Relaxed structures from a DFT study of interstitial O near the interface of orthorhombic Hf0.5Zr0.5O2(100) on amorphous SiO2

They can include metastable forms and reference structures, such as a clean host or a free molecule. Learned potentials proposed many of the starting structures, and made any amorphous part.

A periodic cell (Hf25O175Si37Zr25, charge +1, net moment 1 μB), relaxed in r2SCAN:
262
Lattice="11.3069 0 0 0.0483 11.343 0 0 0 25.8547" pbc="T T T"
O 9.697 8.007 0.004
O 11.18 10.273 0.036
O 2.856 6.002 0.078
O 6.736 1.097 0.169
O 4.75 7.77 0.247
O 9.31 1.907 0.301
O 0.354 6.777 0.293
O 7.186 8.837 0.289
O 4.879 4.184 0.409
O 2.438 10.855 0.355
Zr 2.43 1.849 0.993
Zr 9.108 4.141 0.954
Hf 1.077 4.96 0.954
Zr 11.327 8.603 1.191
Zr 4.632 5.922 1.281
Zr 6.869 10.742 1.288
Hf 10.482 0.626 1.437
Hf 5.907 2.827 1.358
Hf 8.238 7.428 1.399
Hf 3.653 9.533 1.356
O 8.817 10.752 1.724
O 4.271 1.611 1.808
O 10.918 3.702 1.835
O 6.574 6.254 1.838
O 1.958 8.443 1.751
O 7.691 3.356 2.428
O 0.96 1.101 2.475
O 2.026 3.437 2.451
O 5.375 10.143 2.483
O 3.194 5.619 2.616
O 8.884 5.646 2.581
O 9.931 7.953 2.555
O 6.513 1.069 2.745
O 4.189 7.965 2.744
O 11.061 10.252 2.679
O 0.702 6.171 2.909
O 5.293 4.056 3.011
O 7.512 8.692 2.987
O 3.047 10.741 3.019
O 9.802 1.633 3.11
Zr 0.265 2.883 3.64
Zr 2.426 7.346 3.635
Zr 4.679 0.593 3.696
Zr 7.063 5.148 3.657
Zr 9.288 9.723 3.73
Hf 7.977 1.854 4.027
Hf 3.435 4.117 4.013
Hf 10.307 6.335 4.015
Hf 5.698 8.612 4.028
Hf 1.255 10.923 4.005
O 3.497 2.027 4.454
O 10.338 4.272 4.507
O 5.844 6.56 4.482
O 1.258 8.825 4.453
O 8.097 11.132 4.52
O 0.51 1.317 5.042
O 7.303 3.594 5.06
O 2.767 5.847 5.101
O 9.582 8.126 5.058
O 5.073 10.376 5.062
O 1.686 3.591 5.234
O 8.487 5.862 5.223
O 6.17 1.334 5.314
O 3.963 8.111 5.297
O 10.744 10.416 5.266
O 4.683 4.282 5.711
O 0.209 6.56 5.696
O 6.983 8.851 5.701
O 2.488 11.115 5.704
O 9.172 2.046 5.761
Zr 2.312 1.84 6.307
Zr 9.108 4.119 6.317
Zr 4.582 6.376 6.31
Zr 0.081 8.662 6.283
Zr 6.866 10.936 6.314
Hf 10.373 0.666 6.63
Hf 8.138 7.452 6.612
Hf 3.663 9.715 6.632
Hf 5.859 2.923 6.675
Hf 1.364 5.168 6.665
O 6.444 6.258 7.104
O 1.931 8.594 7.116
O 4.147 1.765 7.183
O 10.956 4.01 7.162
O 8.694 10.861 7.168
O 0.836 1.159 7.606
O 9.909 7.983 7.644
O 7.628 3.47 7.722
O 3.143 5.691 7.692
O 5.422 10.266 7.679
O 11.041 10.251 7.829
O 1.996 3.424 7.94
O 8.787 5.723 7.855
O 4.282 8.017 7.87
O 6.541 1.193 7.965
O 0.748 6.296 8.338
O 7.523 8.585 8.334
O 9.772 1.79 8.42
O 5.234 3.988 8.415
O 3.069 10.851 8.377
Zr 6.943 5.261 8.933
Zr 2.505 7.477 8.891
Zr 9.22 9.771 8.905
Zr 4.759 0.676 8.982
Zr 0.18 2.926 8.972
Hf 10.215 6.458 9.201
Hf 1.222 10.862 9.157
Hf 5.702 8.745 9.303
Hf 7.94 1.967 9.358
Hf 3.419 4.08 9.359
O 1.194 8.801 9.643
O 5.683 6.645 9.667
O 10.306 4.394 9.835
O 3.538 2.009 10.003
O 8.286 11.316 9.961
O 0.627 1.253 10.115
O 9.605 8.193 10.243
O 2.709 5.866 10.255
O 5.148 10.501 10.275
O 7.297 3.738 10.407
O 8.408 6.018 10.42
O 10.713 10.421 10.368
O 3.878 8.253 10.524
O 6.187 1.486 10.615
O 1.6 3.58 10.637
O 7.032 9 10.938
O 4.654 4.355 11.038
O 11.307 6.587 11.031
O 9.16 2.249 11.149
O 2.245 10.875 11.121
Zr 4.43 6.464 11.443
Zr 2.179 1.583 11.534
Zr 9.029 4.321 11.522
Zr 0.142 8.711 11.463
Hf 10.006 0.457 11.674
Zr 6.747 10.997 11.7
Hf 1.227 5.303 11.867
Hf 8.239 7.614 11.854
Hf 5.868 3.067 12.082
O 6.365 6.497 12.128
O 1.841 8.272 12.288
Hf 3.351 9.572 12.351
O 10.853 4.028 12.549
O 0.272 1.524 12.609
O 8.479 11.15 12.595
O 3.013 5.843 12.842
O 9.887 8.241 12.9
O 11 10.378 12.948
O 3.472 0.981 12.981
O 8.723 5.861 13.025
O 6.085 1.304 13.135
O 5.19 10.417 13.122
O 7.377 3.87 13.184
O 4.574 7.848 13.151
O 1.9 3.299 13.285
Si 0.286 2.903 13.433
Si 6.063 7.356 13.546
O 7.276 8.372 13.542
O 4.522 3.44 13.563
Si 4.809 0.534 13.808
O 0.801 5.898 13.771
Si 10.341 9.346 14.029
Si 7.667 5.217 14.108
O 2.684 9.905 14.203
Si 2.277 6.154 14.334
Si 3.17 3.54 14.4
O 6.348 6.099 14.562
O 0.294 8.749 14.833
O 11.094 2.664 14.896
O 9.205 9.723 15.115
O 2.892 4.918 15.184
O 2.545 7.474 15.193
Si 1.866 8.948 15.204
O 4.788 0.692 15.432
O 2.918 2.394 15.515
O 8.435 4.997 15.496
O 0.4 0.258 15.999
Si 11.138 1.748 16.22
Si 4.162 1.865 16.399
O 10.733 5.069 16.397
O 9.299 7.421 16.354
O 9.597 1.577 16.646
O 5.18 3.139 16.563
Si 9.283 5.83 16.597
Si 9.147 9.024 16.591
O 1.779 9.514 16.738
Si 0.534 10.454 17.171
O 0.666 2.577 17.331
O 7.619 3.045 17.441
O 7.744 9.282 17.403
O 10.428 9.65 17.389
O 0.12 5.181 17.681
Si 6.146 3.561 17.794
O 3.716 1.455 17.911
Si 8.837 2.149 17.941
O 8.794 5.539 18.098
O 6.226 5.144 18.156
Si 0.04 3.663 18.341
O 0.816 11.267 18.546
O 8.268 0.889 18.753
O 9.9 3.061 18.78
Si 7.104 8.93 18.874
Si 7.478 5.808 18.986
O 5.638 2.747 19.097
O 7.426 7.391 19.192
O 5.495 9.021 19.181
Si 4.318 1.86 19.382
O 0.954 3.974 19.615
O 1.403 6.738 19.733
O 7.797 9.93 19.939
Si 0.375 10.824 20.037
O 4.734 0.506 20.136
O 0.675 9.252 20.102
Si 8.581 11.33 20.056
O 10.127 11.044 20.276
O 7.585 5.109 20.437
O 3.413 2.668 20.477
Si 1.266 5.293 20.47
O 3.171 8.619 20.479
Si 1.648 8.092 20.601
Si 4.774 8.76 20.625
O 1.089 0.368 21.139
O 2.693 5.08 21.174
O 8.051 0.846 21.31
O 5.18 4.413 21.252
O 5.339 7.427 21.359
Si 3.698 3.89 21.535
O 0.108 5.444 21.604
Si 4.748 0.143 21.718
Si 6.701 4.641 21.705
O 5.146 9.919 21.702
O 1.175 7.783 22.14
O 7.317 3.258 22.245
O 3.335 0.355 22.422
Si 7.292 1.663 22.433
O 5.79 1.077 22.531
Si 1.765 0.622 22.567
Si 0.431 6.481 22.799
O 6.63 5.781 22.873
Si 5.544 6.985 22.898
O 1.496 2.117 23.148
O 3.561 3.588 23.131
O 4.125 6.538 23.558
O 10.423 6.749 23.682
O 1.252 10.914 23.684
O 8.114 1.405 23.81
O 1.586 5.852 23.75
O 6.084 8.216 23.821
Si 2.589 2.808 24.169
Si 2.791 6.657 24.457
O 2.388 8.237 24.81
O 3.343 1.682 25.032
Si 7.937 1.929 25.296
Si 10.196 6.452 25.274
Si 5.783 8.724 25.309
Si 1.133 11.101 25.266
O 1.919 3.561 25.514
O 10.684 4.795 25.53
O 7.436 3.432 25.644
O 5.173 10.177 25.721
O 0.609 1.228 25.798
O 8.647 5.919 25.82

A periodic cell (Hf25O175Si37Zr25), relaxed in HSE06:
262
Lattice="11.3069 0 0 0.0483 11.343 0 0 0 25.8547" pbc="T T T"
O 9.712 7.984 0.038
O 11.216 10.251 0.063
O 6.752 1.078 0.195
O 2.917 6.005 0.163
O 9.326 1.897 0.298
O 0.374 6.785 0.335
O 4.998 7.644 0.253
O 7.301 8.863 0.279
O 4.924 4.148 0.411
O 2.457 10.912 0.407
Zr 2.42 1.823 0.989
Zr 9.134 4.13 0.966
Hf 1.128 4.972 0.954
Hf 3.587 9.295 1.062
Zr 11.308 8.595 1.225
Zr 4.667 5.843 1.322
Zr 6.844 10.701 1.298
Hf 10.47 0.607 1.448
Hf 5.925 2.795 1.375
Hf 8.244 7.404 1.419
O 4.253 1.638 1.81
O 8.8 10.763 1.766
O 10.929 3.722 1.851
O 6.61 6.213 1.886
O 1.881 8.469 1.887
O 7.694 3.342 2.44
O 5.32 10.106 2.413
O 0.932 1.102 2.471
O 2.024 3.413 2.452
O 8.902 5.619 2.6
O 9.911 7.944 2.58
O 3.195 5.597 2.656
O 4.168 7.923 2.665
O 11.035 10.241 2.701
O 6.484 1.035 2.759
O 0.711 6.173 2.945
O 5.295 4.077 3.002
O 7.493 8.711 2.968
O 9.798 1.646 3.11
O 3.021 10.775 3.054
Zr 4.6 0.532 3.632
Zr 0.257 2.866 3.628
Zr 2.427 7.344 3.621
Zr 7.067 5.135 3.664
Zr 9.27 9.713 3.734
Hf 7.957 1.83 4.029
Hf 3.43 4.098 4.025
Hf 10.314 6.316 4.027
Hf 5.655 8.61 3.97
Hf 1.261 10.897 3.995
O 3.517 2.015 4.479
O 10.353 4.262 4.531
O 5.841 6.557 4.479
O 1.259 8.813 4.508
O 8.112 11.124 4.54
O 0.515 1.302 5.036
O 5.072 10.363 5.036
O 7.303 3.577 5.062
O 2.759 5.836 5.121
O 9.576 8.114 5.064
O 1.685 3.571 5.237
O 8.48 5.843 5.228
O 6.197 1.312 5.345
O 3.953 8.101 5.263
O 10.721 10.397 5.278
O 4.694 4.29 5.711
O 0.193 6.558 5.721
O 6.975 8.848 5.668
O 2.479 11.117 5.723
O 9.181 2.051 5.757
Zr 2.306 1.822 6.291
Zr 9.107 4.103 6.306
Zr 4.574 6.368 6.284
Zr 0.074 8.652 6.276
Zr 6.857 10.91 6.293
Hf 10.367 0.655 6.615
Hf 8.121 7.45 6.595
Hf 3.651 9.703 6.613
Hf 5.855 2.902 6.665
Hf 1.362 5.159 6.661
O 6.425 6.268 7.108
O 1.92 8.598 7.134
O 4.128 1.781 7.197
O 10.941 4.018 7.179
O 8.676 10.874 7.183
O 0.823 1.163 7.6
O 9.89 7.986 7.644
O 7.62 3.466 7.715
O 3.14 5.692 7.69
O 5.402 10.268 7.654
O 8.768 5.719 7.847
O 11.03 10.247 7.828
O 1.98 3.424 7.939
O 4.268 8.012 7.856
O 6.515 1.191 7.98
O 0.751 6.305 8.338
O 7.516 8.607 8.316
O 9.77 1.798 8.419
O 5.238 3.996 8.413
O 3.066 10.855 8.371
Zr 6.93 5.255 8.91
Zr 2.493 7.473 8.873
Zr 9.217 9.77 8.885
Zr 4.738 0.672 8.963
Zr 0.171 2.918 8.954
Hf 1.217 10.856 9.149
Hf 10.204 6.451 9.183
Hf 7.929 1.961 9.344
Hf 3.415 4.075 9.34
Hf 5.696 8.744 9.28
O 5.69 6.649 9.665
O 1.202 8.803 9.652
O 10.311 4.392 9.837
O 3.54 2.008 10.007
O 8.305 11.319 9.97
O 0.629 1.251 10.106
O 2.713 5.865 10.243
O 9.594 8.192 10.23
O 5.164 10.504 10.242
O 7.296 3.74 10.395
O 8.405 6.009 10.403
O 10.71 10.414 10.358
O 3.873 8.245 10.517
O 6.19 1.483 10.614
O 1.599 3.576 10.625
O 7.024 9.008 10.926
O 4.652 4.363 11.028
O 11.303 6.595 11.013
O 9.15 2.258 11.139
O 2.26 10.89 11.113
Zr 4.429 6.459 11.42
Zr 0.115 8.705 11.442
Zr 2.166 1.588 11.516
Zr 9.027 4.317 11.498
Hf 9.978 0.457 11.654
Zr 6.732 11.002 11.68
Hf 1.22 5.303 11.843
Hf 8.221 7.609 11.827
Hf 5.868 3.072 12.064
O 6.356 6.486 12.118
O 1.803 8.289 12.284
Hf 3.328 9.554 12.332
O 10.844 4.031 12.536
O 0.258 1.532 12.6
O 8.449 11.171 12.584
O 2.997 5.866 12.816
O 9.869 8.24 12.882
O 10.961 10.378 12.927
O 3.448 1.023 12.976
O 8.719 5.857 12.995
O 6.065 1.31 13.119
O 4.571 7.837 13.134
O 5.155 10.438 13.083
O 7.379 3.871 13.172
O 1.893 3.312 13.271
Si 0.281 2.911 13.419
O 4.521 3.459 13.548
Si 6.058 7.346 13.529
O 7.262 8.365 13.519
O 0.794 5.897 13.748
Si 4.781 0.55 13.78
Si 10.312 9.347 14.008
Si 7.675 5.221 14.086
O 2.674 9.907 14.191
Si 2.263 6.171 14.307
Si 3.169 3.56 14.376
O 6.358 6.098 14.549
O 0.268 8.777 14.823
O 11.108 2.7 14.894
O 9.174 9.711 15.097
O 2.894 4.942 15.153
O 2.505 7.487 15.182
Si 1.84 8.969 15.19
O 4.767 0.699 15.407
O 2.921 2.428 15.506
O 8.457 5.017 15.472
O 0.394 0.313 15.994
Si 11.142 1.803 16.228
Si 4.157 1.87 16.379
O 10.745 5.111 16.445
O 9.296 7.434 16.371
O 9.601 1.627 16.648
O 5.188 3.127 16.56
Si 9.277 5.843 16.595
Si 9.13 9.035 16.583
O 1.747 9.554 16.718
Si 0.508 10.501 17.154
O 0.651 2.634 17.351
O 7.73 9.275 17.407
O 10.404 9.693 17.358
O 7.61 3.022 17.47
O 0.079 5.206 17.724
Si 6.136 3.539 17.804
O 3.704 1.449 17.886
Si 8.845 2.148 17.961
O 8.76 5.531 18.08
O 6.208 5.119 18.174
Si 0.018 3.692 18.389
O 0.702 0.003 18.521
O 8.326 0.868 18.771
O 9.886 3.069 18.808
Si 7.09 8.916 18.877
Si 7.461 5.794 18.99
O 5.62 2.71 19.088
O 7.421 7.378 19.185
O 5.485 8.986 19.197
Si 4.293 1.838 19.365
O 0.885 3.994 19.694
O 1.361 6.714 19.762
O 0.76 9.269 19.905
O 7.778 9.924 19.934
Si 0.382 10.819 20.006
O 4.693 0.48 20.116
Si 8.603 11.296 20.072
O 10.134 10.947 20.304
O 7.58 5.102 20.44
O 3.393 2.656 20.45
Si 1.285 5.295 20.544
O 3.172 8.549 20.489
Si 1.621 8.103 20.557
Si 4.766 8.718 20.644
O 1.088 0.31 21.15
O 2.765 5.089 21.118
O 8.099 0.818 21.329
O 5.206 4.324 21.26
O 5.351 7.405 21.389
Si 3.704 3.863 21.519
Si 4.735 0.127 21.7
Si 6.713 4.608 21.713
O 5.118 9.903 21.695
O 0.252 5.45 21.78
O 1.014 7.938 22.057
O 7.362 3.23 22.229
O 3.334 0.368 22.413
Si 7.31 1.638 22.431
O 5.805 1.059 22.475
Si 1.76 0.597 22.579
O 6.617 5.734 22.879
Si 0.479 6.632 22.866
Si 5.575 6.98 22.936
O 1.474 2.091 23.143
O 3.509 3.58 23.105
O 4.184 6.651 23.677
O 10.431 6.782 23.719
O 1.271 10.898 23.706
O 8.092 1.38 23.825
O 6.253 8.193 23.789
O 1.679 6.278 23.865
Si 2.561 2.798 24.164
Si 2.912 6.949 24.675
O 3.321 1.681 25.024
O 2.757 8.478 25.163
Si 7.943 1.911 25.313
Si 10.222 6.447 25.304
Si 5.927 8.674 25.278
Si 1.16 11.089 25.289
O 1.904 3.56 25.498
O 10.712 4.803 25.546
O 5.25 10.098 25.648
O 7.463 3.414 25.662
O 0.603 1.212 25.8
O 8.673 5.901 25.847

A periodic cell (Hf25O175Si37Zr25), relaxed in HSE06:
262
Lattice="11.3069 0 0 0.0483 11.343 0 0 0 25.8547" pbc="T T T"
O 2.912 5.979 0.133
O 11.198 10.235 0.061
O 6.748 1.051 0.179
O 4.987 7.634 0.244
O 9.319 1.858 0.266
O 0.389 6.769 0.287
O 7.298 8.842 0.264
O 4.928 4.13 0.397
O 2.453 10.887 0.361
Zr 9.133 4.102 0.946
Zr 2.41 1.809 0.981
Hf 1.126 4.975 0.984
Hf 3.571 9.259 1.025
Zr 11.299 8.565 1.199
Zr 4.656 5.822 1.303
Zr 6.833 10.678 1.29
Hf 10.458 0.585 1.446
Hf 5.922 2.77 1.358
Hf 8.242 7.37 1.385
O 4.245 1.618 1.798
O 8.788 10.739 1.762
O 10.922 3.701 1.853
O 6.604 6.19 1.864
O 1.871 8.445 1.867
O 7.684 3.317 2.427
O 5.31 10.078 2.403
O 0.919 1.076 2.471
O 2.014 3.379 2.471
O 9.9 7.918 2.549
O 3.164 5.567 2.623
O 8.895 5.595 2.583
O 4.157 7.897 2.656
O 11.027 10.212 2.694
O 6.473 1.012 2.752
O 0.694 6.161 2.924
O 5.284 4.063 2.989
O 7.487 8.679 2.954
O 3.007 10.759 3.038
O 9.786 1.626 3.103
Zr 4.585 0.504 3.619
Zr 0.248 2.839 3.627
Zr 7.06 5.112 3.647
Zr 2.422 7.323 3.611
Zr 9.259 9.685 3.72
Hf 7.945 1.806 4.024
Hf 3.425 4.073 4.014
Hf 10.3 6.295 4.018
Hf 5.652 8.586 3.958
Hf 1.25 10.875 3.989
O 3.521 1.994 4.479
O 10.35 4.246 4.529
O 5.835 6.532 4.468
O 1.262 8.79 4.5
O 8.109 11.1 4.533
O 0.51 1.277 5.037
O 9.576 8.087 5.048
O 5.07 10.34 5.025
O 7.299 3.558 5.053
O 2.759 5.813 5.103
O 1.684 3.547 5.242
O 8.473 5.822 5.219
O 3.954 8.077 5.264
O 10.719 10.371 5.276
O 6.203 1.291 5.351
O 4.691 4.268 5.709
O 0.194 6.534 5.71
O 6.975 8.824 5.659
O 2.479 11.094 5.717
O 9.18 2.03 5.751
Zr 2.306 1.798 6.289
Zr 9.105 4.081 6.3
Zr 4.572 6.341 6.279
Zr 0.076 8.627 6.269
Zr 6.853 10.883 6.288
Hf 10.364 0.633 6.613
Hf 8.119 7.428 6.588
Hf 3.648 9.679 6.611
Hf 5.852 2.881 6.666
Hf 1.36 5.136 6.657
O 6.42 6.253 7.112
O 1.918 8.575 7.134
O 4.126 1.762 7.197
O 10.94 3.997 7.175
O 8.672 10.854 7.181
O 0.821 1.143 7.602
O 9.887 7.967 7.635
O 5.399 10.246 7.647
O 7.617 3.446 7.716
O 3.137 5.674 7.682
O 8.768 5.699 7.839
O 11.03 10.226 7.829
O 4.263 7.993 7.873
O 6.508 1.175 7.994
O 1.978 3.408 7.951
O 0.753 6.289 8.336
O 7.515 8.588 8.316
O 9.767 1.778 8.417
O 5.237 3.979 8.42
O 3.063 10.836 8.371
Zr 6.933 5.233 8.911
Zr 2.494 7.442 8.88
Zr 9.217 9.752 8.883
Zr 4.731 0.65 8.964
Zr 0.17 2.894 8.953
Hf 10.206 6.434 9.176
Hf 1.216 10.836 9.152
Hf 5.701 8.718 9.286
Hf 7.925 1.941 9.352
Hf 3.42 4.045 9.358
O 5.701 6.626 9.688
O 1.215 8.785 9.661
O 10.321 4.377 9.826
O 3.53 1.98 10.002
O 8.302 11.298 9.97
O 0.626 1.229 10.115
O 9.6 8.173 10.227
O 5.174 10.485 10.234
O 2.73 5.84 10.254
O 7.301 3.724 10.408
O 8.41 5.992 10.391
O 10.71 10.394 10.359
O 1.606 3.556 10.647
O 3.891 8.215 10.557
O 6.197 1.473 10.651
O 7.024 8.983 10.935
O 11.307 6.574 11.012
O 9.166 2.24 11.13
O 4.661 4.322 11.055
O 2.268 10.866 11.127
Zr 0.112 8.685 11.445
Zr 2.161 1.573 11.526
Zr 9.041 4.3 11.483
Zr 4.452 6.419 11.452
Hf 9.983 0.441 11.656
Zr 6.731 10.985 11.685
Hf 8.226 7.583 11.828
Hf 1.218 5.286 11.861
Hf 5.899 3.064 12.124
O 6.38 6.406 12.154
O 1.795 8.257 12.296
Hf 3.329 9.51 12.316
O 10.855 4.015 12.525
O 0.258 1.516 12.621
O 8.447 11.168 12.586
O 2.986 5.851 12.834
O 9.868 8.233 12.885
O 10.955 10.367 12.929
O 3.444 1.035 12.982
O 8.78 5.835 12.971
O 5.137 10.416 13.062
O 6.053 1.288 13.16
O 7.458 3.836 13.223
O 4.612 7.754 13.193
O 1.874 3.302 13.316
Si 0.26 2.898 13.437
O 7.28 8.321 13.521
O 4.526 3.464 13.582
Si 6.108 7.264 13.57
Si 4.757 0.515 13.784
O 0.786 5.876 13.78
Si 10.305 9.339 14.015
Si 7.827 5.182 14.132
O 2.687 9.888 14.179
Si 2.259 6.167 14.327
Si 3.165 3.552 14.401
O 6.51 6.051 14.612
O 0.272 8.79 14.825
O 10.977 2.71 14.884
O 9.176 9.703 15.119
O 2.893 4.938 15.179
O 2.486 7.487 15.207
Si 1.84 8.98 15.194
O 4.696 0.615 15.413
O 2.898 2.415 15.522
O 8.734 4.998 15.454
O 0.35 0.38 16.023
Si 11.02 1.84 16.243
O 9.484 7.439 16.333
Si 4.109 1.794 16.387
O 5.206 2.991 16.547
Si 9.179 9.01 16.604
O 9.494 1.605 16.692
Si 9.418 5.863 16.655
O 1.746 9.617 16.705
O 10.879 5.242 17.008
Si 0.508 10.555 17.167
O 0.487 2.757 17.323
O 7.775 9.156 17.449
O 10.416 9.732 17.383
O 7.583 2.981 17.622
Si 6.069 3.462 17.825
O 3.614 1.41 17.891
Si 8.665 1.892 18.033
O 8.584 5.702 17.999
Si 11.294 4.089 18.069
O 6.077 5.052 18.107
O 0.705 0.057 18.53
O 8.042 0.55 18.654
O 9.916 3.771 18.933
Si 7.297 5.769 18.926
Si 7.059 8.876 18.908
O 5.504 2.678 19.108
O 1.1 4.566 19.106
O 9.691 2.395 19.239
O 7.097 7.315 19.213
O 5.482 9.19 19.248
Si 4.162 1.832 19.379
O 1.559 7.044 19.718
O 7.895 9.704 20.021
Si 0.304 10.984 20.027
O 0.643 9.428 20.076
Si 8.481 11.198 20.073
O 4.559 0.506 20.18
O 7.485 5.035 20.345
Si 1.409 5.558 20.322
O 10.052 11.152 20.278
O 3.252 2.689 20.431
O 3.162 8.934 20.604
Si 1.658 8.354 20.654
Si 4.775 8.917 20.704
O 2.81 5.175 20.991
O 1.01 0.489 21.157
O 7.845 0.746 21.259
O 5.167 4.233 21.287
O 5.242 7.525 21.388
Si 3.627 3.895 21.487
O 0.32 5.585 21.535
Si 6.678 4.587 21.665
Si 4.674 0.224 21.775
O 5.221 10.041 21.794
O 1.079 8.001 22.129
O 7.398 3.251 22.206
Si 7.24 1.665 22.409
O 3.253 0.387 22.465
O 5.684 1.241 22.525
Si 1.681 0.657 22.601
O 6.588 5.773 22.768
Si 0.512 6.62 22.785
Si 5.542 7.008 22.891
O 3.374 3.655 23.072
O 1.393 2.128 23.207
O 4.181 6.631 23.661
O 10.459 6.688 23.654
O 1.184 10.915 23.686
O 8.057 1.36 23.779
O 1.686 6.201 23.798
O 6.247 8.181 23.777
Si 2.515 2.836 24.177
Si 2.89 6.906 24.635
O 3.312 1.72 25.009
O 2.733 8.436 25.131
Si 7.934 1.88 25.28
Si 10.235 6.409 25.257
Si 5.922 8.657 25.264
Si 1.133 11.076 25.275
O 1.884 3.558 25.541
O 7.461 3.383 25.642
O 10.717 4.777 25.552
O 5.242 10.08 25.635
O 0.594 1.195 25.81
O 8.675 5.869 25.815
O 9.717 7.946 25.844
